r2SCAN with semicore states gives an O atom (bonded to 1 In, 1 Ga and 2 Zn at 1.91 to 2.25 Å) in amorphous InGaZnO4 (defect-free, quenched sample 4) (remark: such values missed their lab check; a learned potential made the glass) a ¹⁷O quadrupole coupling C_Q (eQV_zz/h) of 3.35 MHz.